{"formula": "thermal ALD of Mo on Mo(321) from Mo(PhEt)2, then H2O", "case": "doses: 10 Pa for 2 s then 100 Pa for 10 s, with 5 s purges, PhEt: ethylbenzene", "xc": "a mean-field microkinetic model on rev-vdW-DF2 (worse than guessing on published processes)", "remark": "this model missed its lab check; every site acts as a step edge in the model; the precursor already loosens a ligand as it lands; the model has no sink for the precursor's carbon, so any that stays limits growth; saturation is unsure, as dense layers rebuild the surface; by-products leave only because the model's crowding weakens their binding; self-limited growth, with solid Mo2C favoured", "net Mo growth per cycle (300 °C) [atoms/nm²]": 0.98}